Simulation summary

Within rev-vdW-DF2, SiCl₂ adsorbed on the Cl-precovered (3.5 nm⁻²), Ni/Si-terminated NiSi(111) surface (slab area 1.16 × 10⁻¹⁴ cm² per cell) is found to have a shortest Si–Ni bond length between adsorbate and surface of 2.38 Å, a shortest bond between an Si atom of the adsorbate and an Si atom of the surface of 2.44 Å and a d_max(Cl-Si) within the adsorbate of 2.11 Å.
SiN(CH3)2 adsorbed on Ni-terminated δ-Ni2Si(100) (axes b < a < c) was studied in rev-vdW-DF2, where its shortest Si–Ni bond length between adsorbate and surface equals 2.23 Å, its shortest bond between an Si atom of the adsorbate and an Si atom of the surface equals 2.75 Å, its length of the C–N bond in the adsorbed state equals 1.46 Å and its length of the N–Si bond in the adsorbed state equals 1.72 Å.
Si₂H₆ on unpassivated NiAl(110) (molecular adsorbate, areal density 1.08 nm⁻²) was studied in RPBE (remark: partly dissociated, with a bond stretched by over 18%), where its shortest bond from adsorbate Si to surface Ni equals 2.32 Å.